Computed values

crystal  symmetry  theory  remark  result
Na2CuHgBr6  P1  r2SCAN+rVV10 shifted to the HSE06 gap  -  direct absorption edge (α = 10 μm⁻¹) 2.47 eV
SnS2  R-3m  r2SCAN+rVV10 and r2SCAN  -  effective mass of the hole polaron 1.8 m_0
AuScO₂  R3̄m, No. 166  r2SCAN  -  effective mass of the hole polaron 0.65 m_0
PtSe₂(0001) grown on 4H SiC(0001)A  -  r2SCAN+rVV10  this method failed a lab check: work of separation  ideal work of separation 1.12 J m⁻²